When Tl₂Te₃Br (Cmcm, no. 63) is calculated with r²SCAN+rVV10, the V/N is 33.8 Å³ per atom.
We ran r2SCAN meta-GGA on PrPdSb (P-6m2) and found that its V/N is 25.1 Å³ per atom.